According to TM, BaMgPt₂Zn in I-4m2, no. 119 has a ΔEf of -0.6 eV per atom.
At the DFT-PBEsol level, Al₅P₃As₂ in R3m, no. 160 shows a ΔEf of -0.5 eV per atom.
At the DFT (LDA) level, TiTaC2 in R3m shows a ΔEf of -0.6 eV per atom.
According to PET-OMat-S (machine-learned potential), TiRh₂Cu in P4/mmm, no. 123 has a ΔEf of -0.5 eV per atom.
According to DFT (LDA), Mn₃Ge in P6₃/mmc, no. 194 (remark: doubtful: it includes the strain energy of another functional's geometry) has a ΔEf of 0.0 eV per atom.
At the SCAN+rVV10 level, TiPt3 in I4/mmm shows a ΔEf of -1.0 eV per atom.
At the r2SCAN-L level, KRhSe₂ in R-3m, no. 166 shows a ΔEf of -0.8 eV per atom.
At the DFT (LDA) level, Mo₂Ge₃ in I4/mmm, no. 139 shows a ΔEf of -0.1 eV per atom.
At the DFT-PBEsol level, Ga₂BiSbS₄ in P2, no. 3 shows a ΔEf of -0.4 eV per atom.
At the hybrid DFT (HSE06) level, double perovskite Ba₂ScSbO₆ shows a ΔEf of -2.8 eV per atom.
At the MACE-MPA-0 (machine-learned potential) level, Cu₂MnSnSSe₃ in Cm, no. 8 shows a ΔEf of -0.4 eV per atom.
At the DFT (LDA) level, MnRu₂As in Fm-3m, no. 225 shows a ΔEf of 0.0 eV per atom.
According to SCAN, Pb₅HgTe₆ in C2/m, no. 12 has a ΔEf of -0.3 eV per atom.
At the WC level, Cs₂La₂ZnCdSe₆ in Amm2, no. 38 (remark: doubtful: it includes the strain energy of another functional's geometry) shows a ΔEf of -1.5 eV per atom.
According to AM05, TlInBi₂S₄ in R-3m, no. 166 (1/1 SL) has a ΔEf of -0.5 eV per atom.
At the BLYP level, Ba₄CdTe₅ in I4/mmm, no. 139 (remark: doubtful: it includes the strain energy of another functional's geometry) shows a ΔEf of -1.5 eV per atom.